Simulation summary

Task: estimate the DFT-r2SCAN result for Ca$_{2}$Cu$_{2}$SbP (space group P$\bar{6}$m2).
Answer: lightness (L*) 76, a* value -2, CIELAB b* 2 and metric chroma C*$_{ab}$ 3

Task: estimate the DFT-HSE06 result for NH4LuCl4 (space group C2/c).
Answer: theoretical direct gap E$_{g}$^dir 6.30 eV and theoretical band gap including spin-orbit coupling 6.29 eV

Q: What does DFT-r2SCAN give for Hf$_{4}$GaC$_{2}$Sb (space group P$\bar{6}$m2)?
A: The DOS at the Fermi level (SOC included) is 0.36 per eV per atom.

Q: What does r²SCAN+rVV10 give for La7SbBr12 (space group R-3)?
A: The La 5d projected DOS at the Fermi level (states/eV per La atom) is 0.81, the La 4f projected DOS at the Fermi level (states/eV per La atom) is 0.13, the Sb 5s projected DOS at the Fermi level (states/eV per Sb atom) is 0.001, the Sb 5p projected DOS at the Fermi level (states/eV per Sb atom) is 0.049 and the Br 4p projected DOS at the Fermi level (states/eV per Br atom) is 0.041.